When monoclinic Ce1 O8 Pb1 Sr4 [P2/m, monoclinic] is calculated with DFT-r2SCAN, the minimum Pb–O interatomic distance is 2.12 Å, the minimum Ce–O interatomic distance is 2.19 Å and the minimum Sr–O interatomic distance is 2.51 Å.
We ran r2SCAN+rVV10 on LiPbInBr4 [P21/m] and found that its minimum Li–Br interatomic distance is 2.45 Å, its minimum Pb–Br interatomic distance is 3.04 Å and its minimum In–Br interatomic distance is 3.14 Å.